bixbyite In2O3, Li_i defect; DD-RSH-CAM (remark: a lower state may be missing; this method missed its lab check); highest stable charge: 1 e; lowest stable charge: 0.00 e
rhombohedral BaTiO3 in R3m, Ge_Ba defect; r2SCAN with HSE06 band edges (remark: a further charge may be stable); highest stable charge: 2 e; lowest stable charge: 0.00 e